DFT results

## pristine monoclinic HfO2(001), surface Hf atom (bonded to 4 O, and to O of the adsorbate; 0.8 Å below the adsorbate-free surface's top heavy atom) beside intact adsorbed acetic acid, surface concentration Γ = 0.95 nm⁻²
r2SCAN ΔSCF on r2SCAN+rVV10 geometries results
remark: its lab check passed, but had no case like this; the surface is metastable, as it has a lower form; its calibration, in a metal, may not carry over; at best metastable, as a reacted form is lower; a bond of the surface opens; less sure for a transition metal in a compound
Hf 4f7/2 binding energy (referenced to the vacuum level of the adsorbate-free surface, calibrated to one measured line): 21.94 eV

## α-cristobalite SiO2(101) slab with single (Q3) silanols at a coverage of 4.9 nm⁻², Hf atom (in C8H23HfN4; bonded to 4 N, and to 2 O of the surface) of the adsorbed product of the step O-Hf(NEtMe)3* + Me2NNH2 → O-Hf(NEtMe)2(NHNMe2)* + HNEtMe (earlier: Hf(NEtMe)4 binds at O-H and loses NEtMe as HNEtMe), surface concentration Γ = 0.61 nm⁻²
r2SCAN ΔSCF on r2SCAN+rVV10 geometries results
remark: its lab check passed, but had no case like this; its calibration, in a metal, may not carry over; the product may have lower forms; less sure for a transition metal in a compound
Hf 4f7/2 binding energy (referenced to the vacuum level of the adsorbate-free surface, calibrated to one measured line): 20.79 eV

## Si(100)-(2×1), with one H on each dimer atom, Hf atom (in HfI3; bonded to 3 I, and to Si of the surface) of the adsorbed product of the step Si-H* + HfI4 → Si-HfI3* + HI, coverage 0.85 per nm²
r2SCAN ΔSCF on r2SCAN+rVV10 geometries results
remark: its lab check passed, but had no case like this; its calibration, in a metal, may not carry over; the product may have lower forms; less sure, as electrons probably drifted into a level that the hole pulls down; less sure for a transition metal in a compound
Hf 4f7/2 binding energy (referenced to the vacuum level of the adsorbate-free surface, calibrated to one measured line): 21.36 eV

## β-Si3N4(0001) slab terminated by 6.0 NH2 and 6.0 NH per square nanometer of surface, Hf atom (bonded to 4 F, and to N of the surface) of intact adsorbed HfF4, surface concentration Γ = 0.67 nm⁻²
HSE06 ΔSCF on r2SCAN+rVV10 geometries results
remark: its lab check passed, but had no case like this; its calibration, in a metal, may not carry over; less sure, as electrons probably drifted into a level that the hole pulls down; less sure for a transition metal in a compound
Hf 4f7/2 binding energy (referenced to the vacuum level of the adsorbate-free surface, calibrated to one measured line): 21.66 eV